First-principles data

Compound & Symmetry & System & Functional & Remark & Energy to exchange two nearby atoms [eV] \\
\hline
Zn2TeSe & P-4m2 & Te and Zn on each other's sites, charge: 0 & r2SCAN+rVV10 & ends as another defect, in which an exchanged atom lies far from the site that it was given & 4.55 \\
CuAu-ordered CuInS2 & P-4m2 & Cu and In on each other's sites, charge: 0 & r²SCAN & - & 0.99 \\